Calculated properties

C₃GeSi₄ (P-43m) by r²SCAN (remark: doubtful: it includes the strain energy of another functional's geometry) -> ΔH_mix relative to SiC (F-43m) and SiGe (F-43m) 429.0 meV atom⁻¹
CGeSi₂ (P-4m2) by revPBE (remark: doubtful: it includes the strain energy of another functional's geometry) -> ΔH_mix relative to SiC (F-43m) and SiGe (F-43m) 434.0 meV atom⁻¹